Simulation summary

CrB-type tantalum monoboride, (001)-oriented surface, 7.9 Å slab | DFT (PBE) | average DOS within approximately ±0.2 eV of the Fermi level: 0.246 states/eV per atom
2H-elemental silver, (0001)-oriented surface, 11.8 Å slab | r2SCAN+D3(BJ) | average DOS within approximately ±0.2 eV of the Fermi level: 0.274 states/eV per atom
Hf2TaC3 [I4/mmm], (001)-oriented surface, 6.8 Å slab | DFT (PBE) | average DOS within approximately ±0.2 eV of the Fermi level: 0.239 states/eV per atom
NiCu [C2/m], (110) surface, 9.5 Å film | WC | average DOS within approximately ±0.2 eV of the Fermi level: 1.187 states/eV per atom | spin polarization near E_F: -62.22 % | maximum atom-resolved spin moment: 0.548 μ_B
CaCo2As2, (101) surface slab, around 7 Å in thickness, indices relative to the ordered structure's axes, outermost As exchanged for Sb | DFT (LDA) | average DOS within approximately ±0.2 eV of the Fermi level: 0.751 states/eV per atom
NiCu3 [R-3m], (11-20)-oriented surface, 7.5 Å slab | DFT (PBE) | average DOS within approximately ±0.2 eV of the Fermi level: 0.590 states/eV per atom | spin polarization near E_F: -23.87 % | maximum atom-resolved spin moment: 0.524 μ_B
indium [Im-3m], (111)-oriented surface, 6.4 Å slab | DFT (LDA) | average DOS within approximately ±0.2 eV of the Fermi level: 0.519 states/eV per atom
cadmium(II) oxide [Fm-3m], (110)-oriented surface, 6.6 Å slab | PBEsol+SOC | average DOS within approximately ±0.2 eV of the Fermi level: 0.206 states/eV per atom
L21 MnRh2Ge, (110)-oriented surface, 8.5 Å slab | DFT (PBEsol) | average DOS within approximately ±0.2 eV of the Fermi level: 0.592 states/eV per atom | spin polarization near E_F: 26.96 % | maximum atom-resolved spin moment: 3.884 μ_B
ordered NbAs0.5P0.5 [Imm2], (010)-oriented surface, 5.1 Å slab | RPBE | average DOS within approximately ±0.2 eV of the Fermi level: 0.886 states/eV per atom
ThCr2Si2-type BaRh2As2 [I4/mmm], (101)-oriented surface, 7.7 Å slab | DFT (r2SCAN) | average DOS within approximately ±0.2 eV of the Fermi level: 0.245 states/eV per atom
bcc strontium, (001)-oriented surface, 7.0 Å slab | DFT (r2SCAN) | average DOS within approximately ±0.2 eV of the Fermi level: 1.584 states/eV per atom
B2 ruthenium monosilicide | DFT (PBE) (remark: doubtful) | average DOS within approximately ±0.2 eV of the Fermi level: 0.140 states/eV per atom
SrCu2Sb2 [P4/nmm], (110) surface, 9.0 Å film | DFT (PBEsol) | average DOS within approximately ±0.2 eV of the Fermi level: 0.413 states/eV per atom
CoPdNi [P3m1], (11-20)-oriented surface, 5.2 Å slab | DFT (PBEsol) | average DOS within approximately ±0.2 eV of the Fermi level: 1.229 states/eV per atom | spin polarization near E_F: -76.86 % | maximum atom-resolved spin moment: 1.978 μ_B
PtZnGa2Al2 [R3m], (010) surface, 6.3 Å film | PW91 | average DOS within approximately ±0.2 eV of the Fermi level: 0.469 states/eV per atom
Pt2Rh [P-3m1], (0001)-oriented surface, 13.6 Å slab | DFT (PBEsol) | average DOS within approximately ±0.2 eV of the Fermi level: 2.024 states/eV per atom
Pd3In, (100) surface slab, ~8 Å thick ({110} of the parent tetragonal lattice), outermost In replaced by Mg | DFT (PBE) | average DOS within approximately ±0.2 eV of the Fermi level: 0.649 states/eV per atom
B2 CoFe [Pm-3m], (110) surface, 12.1 Å film | revPBE | average DOS within approximately ±0.2 eV of the Fermi level: 0.564 states/eV per atom | spin polarization near E_F: -53.15 % | maximum atom-resolved spin moment: 2.897 μ_B
CoNi2 [P-3m1], (0001)-oriented surface, 6.0 Å slab | DFT (LDA) | average DOS within approximately ±0.2 eV of the Fermi level: 1.428 states/eV per atom | spin polarization near E_F: -79.59 % | maximum atom-resolved spin moment: 1.683 μ_B
CrB-type ZrPt, (001)-oriented surface, 8.5 Å slab | DFT (PBEsol) | average DOS within approximately ±0.2 eV of the Fermi level: 0.780 states/eV per atom
CoAg [P4/nmm], (110)-oriented surface, 3.9 Å slab | DFT (PBE) | average DOS within approximately ±0.2 eV of the Fermi level: 0.888 states/eV per atom | spin polarization near E_F: -73.08 % | maximum atom-resolved spin moment: 1.883 μ_B
CsZrBr3 [P6_3/mmc], (10-10)-oriented surface, 20.7 Å slab | WC | average DOS within approximately ±0.2 eV of the Fermi level: 0.514 states/eV per atom
NbSnS4 [P2/m], sheet, 1 layer | DFT (PBE) | average DOS within approximately ±0.2 eV of the Fermi level: 0.445 states/eV per atom
ZrTi2N3 [P-3m1] | DFT (PBEsol) | average DOS within approximately ±0.2 eV of the Fermi level: 0.370 states/eV per atom
Nb2CN [R-3m], (11-20)-oriented surface, 7.8 Å slab | DFT (PBE) | average DOS within approximately ±0.2 eV of the Fermi level: 0.376 states/eV per atom
ReCoSi2 [P2_1], (001)-oriented surface, 9.3 Å slab | DFT (LDA) | average DOS within approximately ±0.2 eV of the Fermi level: 0.780 states/eV per atom
TiTaAl4 [Amm2], (010)-oriented surface, 5.9 Å slab | DFT (PBEsol) | average DOS within approximately ±0.2 eV of the Fermi level: 0.612 states/eV per atom
FeIr3 [Pm-3m], (111)-oriented surface, 8.7 Å slab | revPBE (remark: doubtful) | average DOS within approximately ±0.2 eV of the Fermi level: 1.294 states/eV per atom
TaW [P2/m], (010)-oriented surface, 11.3 Å slab | DFT (r2SCAN) (remark: doubtful) | average DOS within approximately ±0.2 eV of the Fermi level: 0.821 states/eV per atom
Cu2ZrP2 [P-3m1], (0001)-oriented surface, 6.1 Å slab | DFT (PBEsol) | average DOS within approximately ±0.2 eV of the Fermi level: 0.196 states/eV per atom
NaTl-type lithium aluminide, (110)-oriented surface, 20.2 Å slab | r2SCAN+D3(BJ) | average DOS within approximately ±0.2 eV of the Fermi level: 0.155 states/eV per atom